Calculated properties

[PBE0-D3(BJ)] gaseous [ZnCl(OEt)]2: μ = 0.03 D, HOMO level = -8.18 eV, calculated E_gap (HOMO-LUMO) = 6.95 eV, zero-point vibrational energy (ZPVE) = 378.7 kJ mol⁻¹, standard absolute molar entropy, 298 K = 536 J/(mol K), harmonic vibrational frequency of the most intense IR band = 1106 cm-1
[GGA-PBEsol] wurtzite-structure GaN containing 16.7 at.% calcium and 16.7 at.% titanium relative to total cations, fully relaxed Ga32Ca8Ti8N48 supercell, one special quasi-random structure (remark: the same calculation in r2SCAN+rVV10 missed its lab check): high-frequency relative permittivity ε∞ perpendicular to c = 6.60, out-of-plane optical dielectric constant (parallel to c) = 6.78
[r2SCAN+rVV10] HF/In2O3(111) (bixbyite phase, coverage 0.6 nm⁻², clean starting surface), 1.78 nm² surface cell: number of broken back bonds per cell = 0.0
[optB88-vdW//r2SCAN+rVV10] amorphous Si3N4 with 4.3 NH2 and 4.3 NH per nm², reaction N-H* + Hf(NMe2)4 → N-Hf(NMe2)3* + HNMe2 (Hf(NMe2)4 = tetrakis(dimethylamido)hafnium) at a full inhibitor layer of butanoic acid (bound by nPrCOOH + NH2* → C4H7O2* + NH3; 4.3 per nm²), less one molecule per cell,, 1.16 nm² cell (remark: not checked against measurements; its edge-sharing tetrahedra may be unusually reactive; one patch of a glass that a learned potential made; the slab has a lower form): reaction energy from the separated reactants to the adsorbed products = 1.01 eV